Computed values

Compound	Space group	Theory	Absorption of a small sphere in water (400 to 700 nm) [μm²/μm³]	Absorption of a small sphere in water (700 to 1350 nm) [μm²/μm³]
Y4Pt2In5	P2/m	r2SCAN	20	5.2
Ho$_6$Mn$_{23}$	Fm$\bar{3}$m	r2SCAN	18	4.5
Sc$_4$GeAsSe$_2$	P2/m	r2SCAN	15	6.4
Sc6SiAs2S3	C2/m	r2SCAN	16	12
Y$_2$Pd$_6$B	Fm$\bar{3}$m	r2SCAN	13	6.1
BaRhSnGe	P4/nmm	r2SCAN	21	5.5
La$_2$Pd$_{12}$Si$_7$	P$\bar{3}$	r2SCAN	19	5.4
Mg$_3$Rh$_3$CuZn$_2$	P$\bar{6}$2m	r2SCAN	19	5.4
Co$_3$Ru	P$\bar{6}$m2	r2SCAN	8.1	2.5
Y$_2$NiGa$_{10}$	I4/mmm	r2SCAN	9.8	3.8
GaSbTe$_2$	R$\bar{3}$m	r2SCAN+rVV10	7.5	1.5
Ag$_3$AuZn$_3$	Cmmm	r2SCAN	13	1.8
CaRh$_2$Al$_{10}$	Cmcm	r2SCAN	9.8	3.2
AlSbSe$_4$	C2/m	r2SCAN+rVV10	5.2	3.4
Au$_4$InSn$_2$Bi	I4/mmm	r2SCAN	7.0	1.6
Ag$_4$Zn$_2$Al$_5$	C2/m	r2SCAN	7.7	3.2
Sc2MgMn	P4/mmm	r2SCAN	24	7.9
Sc$_2$ZrInN	P4/mmm	r2SCAN	12	4.2
Ti10AuSb5	I422	r2SCAN	16	5.9
YMg$_2$Pt$_3$	P4/mmm	r2SCAN	25	4.4
La$_2$Mg$_2$In$_3$	Cmcm	r2SCAN	18	4.2
Ag2AuSiTe4	I-42m	r2SCAN+rVV10	10	10
La2PdCu	P21/m	r2SCAN	23	6.5
Ni$_2$PdSi$_4$	R$\bar{3}$m	r2SCAN	15	5.7